Compound & Symmetry & System & Method & Result \\
\hline
TiNi7 intermetallic & P-6m2 & - & GGA-PBEsol & density 8.794 g/cm³; mean distance to the nearest neighbour 2.452 Å; lattice constant a 4.977 Å; lattice constant c 4.037 Å; mean distance from the Ti site to its 12 nearest neighbours 2.495 Å \\
GeLi2Te4Zn & I-42m & - & HSE & density 4.662 g/cm³; mean distance to the nearest neighbour 2.640 Å; lattice constant a 6.056 Å; lattice constant c 12.87 Å; mean distance from the Te site to its 4 nearest neighbours 2.679 Å \\
NiO2Sb & C2221 & magnetic moments reversed on every other (100) plane & r²SCAN & density 6.505 g/cm³; mean distance to the nearest neighbour 2.024 Å \\
AuNiS2 (gold nickel sulfide) & P2/c & - & r²SCAN & density 7.835 g/cm³; mean distance to the nearest neighbour 2.286 Å; lattice constant a 6.817 Å; lattice constant b 3.405 Å; lattice constant c 5.880 Å; β of the conventional cell 96.80 ° \\